DFT results

[DD-PBE0 on HSE06 geometries] monoclinic gallium(III) oxide, pair made of substitutional zinc on the gallium site and substitutional iron on the gallium site, charge 0, spin 2, on the Ga site with 4 O at a mean 1.84 Å and the Ga site with 6 O at a mean 2.00 Å, about C1 symmetry, nucleus: Ga with 6 O at 1.92 to 2.06 Å, 3.07 Å from the atom with the most spin (remark: the isotropic part lacks core polarization): isotropic hyperfine parameter a(⁶⁹Ga) = 10.3 MHz, axial hyperfine coupling constant b of ⁶⁹Ga (with A∥ = a + 2b) = 1.12 MHz
[PBEsol on HSE06 geometries] gallium(III) nitride (GaN), pair made of the nitrogen self-interstitial and substitutional manganese on the gallium site, charge 0, spin 5/2, about C1 symmetry, nucleus: Ga with 4 N at 1.85 to 1.92 Å, 3.62 Å from the atom with the most spin (remark: a state with opposed spins is lower; not HSE06's ground state; the isotropic part lacks core polarization): isotropic hyperfine parameter a(⁶⁹Ga) = -14.5 MHz, axial hyperfine coupling constant b of ⁶⁹Ga (with A∥ = a + 2b) = -0.81 MHz